formula, case, theory, remark, result
an O vacancy in amorphous InGaZnO4, 168-atom sample no. 5, HSE06 (relaxed in HSE06), a learned potential made the glass; not checked against measurements; the RPA puts such levels lower in energy; corrected for the glass's own relaxation, "transition level below conduction band (+2/0, between each charge's most stable site) -0.13 eV"
substitutional N on the O site in amorphous In-Ga-O (In:Ga = 1:5), "on a host O site, original nearest neighbours Ga (1.82 Å), Ga (1.85 Å) and In (2.13 Å)", HSE06 (relaxed in HSE06), "a learned potential made the glass; not checked against measurements, and a related check on crystals missed; one site in one model", transition level below conduction band (+1/0) 1.58 eV; transition level below conduction band (0/-1) 1.10 eV; transition level above valence band (+1/-1) 1.74 eV; transition level above valence band (+1/0) 1.50 eV; transition level above valence band (0/-1) 1.98 eV
nitrogen substituting for oxygen in amorphous indium gallium zinc oxide (In:Ga:Zn = 2:1:1), "fourfold O site in the pristine host, with Zn at 1.94 Å and In at 2.12, 2.14 and 2.19 Å", HSE06, "a learned potential made the glass; not checked against measurements, and a related check on crystals missed; the RPA puts such levels lower in energy; one site in one model", transition level below conduction band (+1/-1) 0.87 eV
F on O's site in amorphous In-Ga-Zn oxide (In:Ga:Zn = 3:1:1), "at an O site originally bonded to Zn at 2.00 Å, Zn at 2.06 Å, In at 2.12 Å, In at 2.21 Å", HSE06, a learned potential made the glass; not checked against measurements; one site in one model; in a larger cell the conduction band may take its electrons, transition level below conduction band (+1/-1) -0.88 eV
substitutional N on the O site in amorphous In-Zn-O (In:Zn = 1:3), "on a fourfold-coordinated O site with Zn (1.95, 1.99, 2.04 Å) and In (2.08 Å) neighbors in the pristine host", DD-PBE0, "a learned potential made the glass; not checked against measurements, and a related check on crystals missed; a single hole may be bound too weakly; one site in one model; may include the glass's own relaxation", transition level below conduction band (+1/0) 0.62 eV; transition level below conduction band (0/-1) 1.04 eV; transition level above valence band (+1/0) 2.17 eV; transition level above valence band (0/-1) 1.75 eV